Calculations on IrPd2 [Pnma] with PET-OMat-S (machine-learned potential) yield a formation enthalpy of 0.13 eV/atom.
With PET-MAD-S 1.6 (machine-learned potential), we obtain for ordered Cd0.5Hg0.5S0.75Se0.25 [Pm] a formation enthalpy of -0.52 eV/atom.